Formula & Space group & Theory & Result \\
\hline
Ti4SnPN2 & P-6m2 & r2SCAN meta-GGA & density of states at the Fermi energy including spin-orbit interaction 0.52 per eV per atom \\
Mg3TeO6 & P21/c & r2SCAN meta-GGA & mean Bader atomic volume of magnesium 4.9 Å3; mean Bader atomic volume of tellurium 8.2 Å3; mean Bader atomic volume of oxygen 13.5 Å3 \\
C$_{12}$H$_{8}$Br$_{2}$CoN$_{4}$ & #58 & r²SCAN+rVV10 & Br NQCC (absolute value) 122 MHz; highest pure quadrupole resonance frequency of bromine 61.0 MHz \\
V$_{3}$O$_{7}$ & #59 & r²SCAN+U+rVV10 & mean Bader atomic volume of vanadium 7.1 Å3; mean Bader atomic volume of oxygen 13.9 Å3 \\
La4SbAs2S & Imma & r²SCAN+rVV10 & band center ε_3p − E$_{F}$ of occupied S states -4.11 eV \\
Hf$_{3}$CoBi & #11 & r2SCAN meta-GGA & color coordinate L* 75; a* coordinate in CIELAB color space 0.00; CIELAB b* 2; CIELAB chroma C* 2 \\
CaMo6Se8 & R-3 & r2SCAN meta-GGA & color coordinate L* 71; a* coordinate in CIELAB color space -6; CIELAB b* 3; CIELAB chroma C* 6 \\
Mg$_{3}$Ag$_{4}$Al$_{2}$ & #12 & r2SCAN meta-GGA & density of states at the Fermi energy 0.25 per eV per atom \\